Computed values

Sn₂NiMg₂ (space group I4₁/amd, #141) was studied in r2SCAN meta-GGA, where its real part of the dielectric function at 633 nm equals -11 and its imaginary part of the dielectric function at 633 nm equals 13.
C16H16N2OS (space group P-1) was studied in r2SCAN+rVV10, where its hull distance equals 155 meV atom⁻¹, its E_coh per atom equals 5.00 eV/atom and its theoretical density equals 1.35 g/cc.